Calculated properties

amorphous multicomponent oxide with In, Ga and Zn cations in a mole ratio of 3:1:1, In atom (bonded to 6 O; 2.58 Å from the defect) at interstitial H (charge -1; as a hydroxyl; nearest metals Ga at 2.5 Å, In at 2.6 Å, In at 2.6 Å, Ga at 2.6 Å and In at 3.1 Å) by LAK on r2SCAN geometries (remark: such values missed their lab check, which had only other elements; a learned potential made the glass; metals trap two of the electrons, and in HSE06 such forms are almost never as stable as charge +1) => quadrupole coupling C_Q of ¹¹⁵In -209 MHz